- a-InGaZnO$_{4}$, O atom (bonded to 2 In, 1 Ga and 1 Zn; 3.27 Å from the defect) at an O vacancy (charge +2; the missing O was bonded to 3 In and 1 Ga; nearest metals In at 2.1 Å, Ga at 2.3 Å, In at 2.5 Å, In at 3.0 Å and Ga at 3.3 Å): DFT (r2SCAN) (remark: not checked against measurements; a learned potential made the glass; includes a lasting rearrangement of the glass; without the cell's charged background, about 0.2 eV higher per unit of positive charge; with the core hole its sign may differ) O 1s binding energy shift without final-state effects, relative to the O average in the defect-free film 0.43 eV, O 1s binding energy shift without final-state effects, relative to the same atom in the absence of the defect 0.38 eV
- MoO$_{2}$* on Mo(321): detailed balance with unit sticking on optB88-vdW//rev-vdW-DF2 (remark: the same calculation in rev-vdW-DF2 missed its lab check on binding energies) log10 of the rate constant for desorption in s⁻¹ at 200 °C -61.1, log10 of the rate constant for desorption in s⁻¹ at 300 °C -47.2, log10 of the rate constant for desorption in s⁻¹ at 400 °C -37.5
- amorphous 2:1:2 indium-gallium-zinc oxide, O atom (bonded to 2 In, 1 Ga and 1 Zn; 2.58 Å from the defect) at an O vacancy holding two H (charge +2; as one H on metal and a hydroxyl; the missing O was bonded to 1 In, 1 Ga and 2 Zn; nearest metals Zn at 1.8 Å, Zn at 2.0 Å, Ga at 2.2 Å, In at 2.9 Å and Zn at 3.3 Å): LAK on r²SCAN geometries (remark: such values missed their lab check; a learned potential made the glass) C_Q(¹⁷O) 2.28 MHz
- amorphous 2:1:1 indium-gallium-zinc oxide, O atom (bonded to 3 In and 1 Ga at 1.97 to 2.29 Å), melt-quench model no. 6, without defects: r²SCAN with semicore states (remark: such values missed their lab check; a learned potential made the glass) C_Q(¹⁷O) -1.46 MHz
- a-SiO$_{2}$ with a surface OH coverage of 4.1 per nm², reaction [C2H3O2]* + Hf(MeCp)2Me(OMe) → Me* + [C2H3O2]Hf(MeCp)2(OMe) (Hf(MeCp)2Me(OMe) = methoxo(methyl)bis(methylcyclopentadienyl)hafnium) at a full inhibitor layer of acetic acid (bound by AcOH + OH* → C2H3O2* + H2O; 3.4 per nm²), less one molecule per cell,, 1.45 nm² surface unit cell: optB88-vdW//r²SCAN+rVV10 (remark: not checked against measurements; an unconfirmed saddle; one patch of a glass that a learned potential made; the slab has a lower form) transition-state level, with the zero of energy at the separated reactants 0.79 eV, activation energy E$_{a}$ referenced to the adsorbed state 2.13 eV
- clean W(100) surface, one impact of a neutral 25 eV He atom, 0° off-normal, 0 K slab, initial line of flight 0.70 Å from W in the top layer and 1.57 Å from W at z = 1.5 Å, depth z positive into the slab from the outermost host atom: r²SCAN molecular dynamics (remark: one trajectory, not a mean) ΔE$_{pot}$(t = 82.6 fs) 0.73 eV
- beta-trisilicon tetranitride, Al$_\text{Si}$-V$_\text{N}$ complex, most stable configuration of each charge state: DD-r²SCAN (remark: the supercell may bias an open shell's anisotropy; not checked against measurements) sensitivity of the defect formation energy to biaxial tensile strain in the (001) plane, charge state -1, electron chemical potential at the VBM -33 meV/%, rate of change of the formation energy with uniaxial-stress tensile strain along [100], q = -1, Fermi energy at the valence band edge, lowest value over orientations -114 meV/%, max ∂E$_{form}$/∂ε for [100] uniaxial stress, tension positive, maximum taken over orientations, charge state q = -1, ε$_{F}$ = VBM 46 meV/%
- diamond cubic elemental silicon in Fd-3m, substitutional vanadium impurity, -1 charge state with 2 unpaired e⁻, excluding scattering by free carriers: HSE06 (partly with r²SCAN force constants) + T-matrix and Boltzmann transport (remark: the same calculation in r2SCAN missed its lab check on dopants that give free carriers; leaves out scattering by the defect's spin or reorientation; from a small supercell, whose images affect the defect strongly) defect concentration for a 10% reduction in lattice thermal conductivity at 300 K 4.7e+18 cm^-3, defect concentration for a 50% reduction in lattice thermal conductivity at 300 K 1e+20 cm^-3
- clean (100) surface of TiN, reaction [C6H4N3]* + MoO2Cl2 → Cl* + [C6H4N3]MoO2Cl* at a full inhibitor layer of benzotriazole (bound by benzotriazole → C6H4N3* + ½ H2; 5.0 per nm²), less one molecule per cell,, 1.78 nm² surface unit cell: optB88-vdW//r²SCAN+rVV10 (remark: not checked against measurements; an unconfirmed saddle; its electronic state is in doubt) activation energy E$_{a}$ referenced to the adsorbed state 1.66 eV
- monoclinic hafnium dioxide in P2$_{1}$/c, B$_\text{Hf}$ defect, charge 0, spin 1/2, about C1 symmetry, nucleus: O with 3 Hf at 2.05 to 2.10 Å, 2.83 Å from the atom with the most spin: hybrid DFT (HSE06) atomic p spin population ρ$_{p}$ (PAW sphere) 0.010 electrons
- amorphous 1:2:1 indium-gallium-zinc oxide, Ga atom (bonded to 5 O; 3.98 Å from the defect) at an O vacancy holding two H (charge +2; as one H on metal and a hydroxyl; the missing O was bonded to 2 In, 1 Ga and 1 Zn; nearest metals Zn at 2.0 Å, Ga at 2.1 Å, In at 2.5 Å, In at 2.9 Å and Ga at 3.2 Å): HSE06 on r²SCAN geometries (remark: such values missed their lab check; a learned potential made the glass) C_Q (e²qQ/h) of ⁷¹Ga 15.2 MHz
- a-In-Zn-O (cation ratio In:Zn = 1:3), Zn atom (bonded to 4 O; 2.68 Å from the defect) at interstitial H (charge +1; as a hydroxyl; nearest metals Zn at 2.3 Å, In at 2.5 Å, Zn at 2.7 Å, Zn at 2.7 Å and Zn at 2.8 Å): HSE06 on r²SCAN geometries (remark: such values missed their lab check; a learned potential made the glass; includes a lasting rearrangement of the glass) ⁶⁷Zn quadrupole coupling constant (C_Q) 45.9 MHz